| Crystal | Space group | Case | Functional | Hole effective mass mh* harmonically averaged over directions [m₀] | E_strain [meV per atom] | avg. in-plane stress (+ = tension) [GPa] |
|---|---|---|---|---|---|---|
| MgZn4S5 | R3m | +1.5% biaxial strain in the (0001) plane | GGA-PBE | 0.466 | 3.778 | 1.905 |